First-principles data

We ran hybrid DFT (HSE06) on monoclinic AuAgCl4 (C2/c, monoclinic) and found that its computed least direct gap is 1.72 eV. We ran DFT (r2SCAN) on rhombohedral K2Ge4O7 (R-3m, rhombohedral) and found that its magnetic moment is 0.00 μB/atom.